Calculated properties

gaseous AlH3(C2H4), name: (ethylene)trihydridoaluminium | binary-encounter-Bethe (BEB) theory on G0W0 levels//ωB97X-D3(BJ) (remark: not checked against measurements) | total electron impact ionisation cross-section at 12 eV 0.459 Å² | total electron impact ionisation cross-section at 15 eV 1.84 Å² | total electron impact ionisation cross-section at 20 eV 4.37 Å² | total electron impact ionisation cross-section at 30 eV 7.66 Å² | total electron impact ionisation cross-section at 50 eV 9.82 Å² | total electron impact ionisation cross-section at 70 eV 9.98 Å²
non-crystalline In–Ga–Zn oxide with [In]:[Ga]:[Zn] = 5:1:6, O atom (bonded to 2 In and 1 Ga at 1.84 to 2.21 Å), undefected host, quenched structure no. 7 | HSE06 on r2SCAN geometries (remark: such values missed their lab check; a learned potential made the glass) | ¹⁷O C_Q -5.78 MHz
ruthenium on the Al sublattice at the Σ5 (310)[001] symmetric tilt grain boundary in L1₂-ordered Al3Sc, GB solute coverage = 0.95 atoms nm⁻² | DFT-r2SCAN (remark: not checked against measurements) | segregation energy at the most favourable site relative to the corresponding bulk Al3Sc site, negative if bound -1.64 eV
restructured a-Si3N4 with NH2 and NH, one impact of a neutral 35 eV Ar atom, normally incident, aimed 1.12 Å from N at depth 4.2 Å and 0.41 Å from Si at depth 5.2 Å, substrate temperature 0 K, depths relative to the highest substrate atom, negative above it | r2SCAN molecular dynamics (remark: one trajectory, not a mean; a learned potential made the glass) | kinetic energy of the substrate at t = 1 fs 0.00 eV | kinetic energy of the substrate at t = 6 fs 0.00 eV | kinetic energy of the substrate at t = 11 fs 0.01 eV | kinetic energy of the substrate at t = 16 fs 0.04 eV | kinetic energy of the substrate at t = 21.1 fs 0.09 eV | kinetic energy of the substrate at t = 26.2 fs 0.13 eV